First-principles data

crystal	symmetry	method	result
G-phase Ti<sub>6</sub>Ni<sub>7</sub>Al<sub>16</sub>	-	PBEsol+DMFT at 600 K with a fixed double counting, paramagnetic	E<sub>g</sub> (DMFT, paramagnetic) 0.0 eV; ratio of the DMFT effective mass to the band mass 1.16; DMFT Sommerfeld coefficient per mole of formula units 30.1 mJ/(mol K²); DMFT local moment μ<sub>loc</sub> (instantaneous) 1.659 μB; long-lived local magnetic moment (DMFT) 0.14 μB
K<sub>2</sub>Mn<sub>3</sub>O<sub>7</sub>(1 -1 0) surface	#2	DFT (r2SCAN)	surface energy γ 0.56 J m⁻²
ZnBeSn<sub>2</sub>N<sub>4</sub>	#82	DFT (r2SCAN)	bulk modulus B 160 GPa
CuCd<sub>2</sub>InS<sub>4</sub>	#121	hybrid DFT (HSE06)	calculated E<sub>g</sub>^dir 1.46 eV